crystal  case  method  remark  minimum eigenvalue of the total (electronic + ionic) dielectric tensor  middle eigenvalue of the static dielectric tensor  largest principal static dielectric constant
SrHfO3 in its perovskite form  (110)-oriented film under -2% biaxial strain, Pnma phase, pseudocubic axes with a ≤ b, single domain, constant strain, T = 0 K  r²SCAN+rVV10 with PBEsol's Born charges and ε∞  not checked against measurements  21.3  22.1  28.0
Sn-substituted rutile TiO2 (1 Sn_Ti per 8-f.u. cell)  (110) epilayer, in-plane biaxial strain -2%, space group C2/m, rutile prototype axes a ≤ b, monodomain, strain clamped, T = 0 K  r²SCAN+rVV10 with PBEsol's Born charges and ε∞  this method missed its lab check; undoped rutile TiO2 comes out much too soft  60.0  64.2  93.7